Task: estimate the PBEsol ΔSCF on r2SCAN geometries result for vanadium on the hafnium site in monoclinic HfO2 (charge +1, atom: Hf with 7 O at 2.03 to 2.20 Å, 3.9 Å from the defect) (remark: such values missed their lab check, which had only other elements; the frozen core may make Hf's shifts 10 to 20% too large).
Answer: binding-energy shift of the Hf 4f photoemission peak from its position in the defect-free material 0.36 eV